DFT results

With r2SCAN+U, we obtain for BiMn(BO3)2 (P-1) an electron effective mass along a direction 19° from [001] of 1.1 m0, an effective mass of electrons at an angle of 6° to the crystallographic b axis of 2.2 m0 and an effective electron mass at 19° to the a* axis of 9.4 m0.
With r2SCAN+rVV10, we obtain for Y(NH3)5(BH4)3 (P63) an in-plane electron effective mass m*ab of 10 m0 and an electron effective mass along c of 4.0 m0.
With r2SCAN+rVV10, we obtain for C6I2F4 (P21/c, #14) a conduction-band effective mass along the [10−1] axis of 0.56 m0, an electron mass parallel to the b-axis of 2.2 m0 and an electron effective mass along an axis tilted 6 degrees from [101] of 2.5 m0.
With DFT-r2SCAN, we obtain for TiRhSn (Cm, #8) an electron mass parallel to the b-axis of 2.6 m0, an electron effective mass along an axis tilted 3 degrees from [10−1] of 2.8 m0 and an electron effective mass along an axis tilted 5 degrees from [101] of 5.0 m0.
Calculations on α′H-dicalcium silicate with DFT-r2SCAN yield an electron m* (∥ a) of 0.44 m0, an electron effective mass along c of 0.46 m0 and an electron mass parallel to the b-axis of 0.50 m0.
Calculations on Na2InAlF6 (R3, #146) with DFT-r2SCAN yield an in-plane electron effective mass m*ab of 1.1 m0 and an electron effective mass along c of 0.70 m0.
Calculations on Fr2Rh3S4 (Fmmm, #69) with r2SCAN+rVV10 yield an electron m* (∥ a) of 2.3 m0 and an electron mass parallel to the b-axis of 3.4 m0.
Calculations on BeMnSe2 (I-42d) with DFT-r2SCAN yield an in-plane electron effective mass m*ab of 3.4 m0 and an electron effective mass along c of 6.8 m0.